Calculated properties

We ran r2SCAN on SrTiO3 (Pm-3m) (cubic perovskite structure, in tension along [110], other stresses relaxed) (remark: in r2SCAN the structure is unstable, or nearly so, even before it's strained; run without spin, though a magnetic state lies lower at the highest stress) and found that its true stress at 1% tensile strain is 2.97 GPa, its true stress at 2.5% tensile strain is 7.20 GPa, its true stress at 5% tensile strain is 13.8 GPa, its true stress at 7.5% tensile strain is 19.8 GPa, its true stress at 10% tensile strain is 25.3 GPa and its true stress at 12.5% tensile strain is 30.3 GPa.
We ran harmonic transition-state theory on RPBE//rev-vdW-DF2 on the reaction SiF2CH3* → CH3* + SiF2* on Si-terminated TaSi2(10-12) and found that its log10 of the forward rate constant in s⁻¹ at 200 °C is 4.1, its log10 of the forward rate constant in s⁻¹ at 300 °C is 5.5, its log10 of the forward rate constant in s⁻¹ at 400 °C is 6.5 and its log10 of the backward rate constant in site⁻¹ s⁻¹ at 300 °C and unit coverages is 8.5.